Computed values

1. amorphous Al2O3 with 7.2 OH per nm², reaction [C2H3O2]* + MoCp2H2 → H* + [C2H3O2]MoH(C5H5)2* (MoCp2H2 = bis(cyclopentadienyl)dihydridomolybdenum) at a full inhibitor layer of acetic acid (bound by AcOH + OH* → C2H3O2* + H2O; 5.4 per nm²), less one molecule per cell,, 1.11 nm² cell: optB88-vdW//r2SCAN+rVV10 (remark: not checked against measurements; one patch of a glass that a learned potential made; the reference layer relaxed to a lower form; the slab has a lower form) energy change of reaction from isolated reactants to adsorbed products 0.84 eV